Calculated properties

Compound, Case, Functional, Remark, Optical permittivity perpendicular to c, Optical permittivity along c
wz-AlN with a cation-site B concentration of 16.7%, "(0001) film, -3% biaxial strain, one Al₄₀B₈N₄₈ SQS", GGA-PBEsol, the same calculation in r2SCAN+rVV10 missed its lab check, 4.61, 4.97
wurtzite AlN with Zn on 4.17% of the cation sites and Si on 4.17% of the cation sites, "stress-free, one quasi-random Al44Zn2Si2N48 cell", HSE, the same calculation in r2SCAN+rVV10 missed its lab check, 4.18, 4.36
wz-AlN with a cation-site Ga concentration of 8.33%, "zero pressure, one Al₄₄Ga₄N₄₈ SQS", r2SCAN+rVV10, this method missed its lab check, 4.28, 4.46
Ge-substituted wurtzite Al₀.₆₇Sc₀.₃₃N (cation-site fraction 12.5%) with compensating cation vacancies (cation-site fraction 4.17%), "zero pressure, one Al₂₄Sc₁₆Ge₆N₄₈ SQS", LDA, the same calculation in r2SCAN+rVV10 missed its lab check, 5.55, 5.81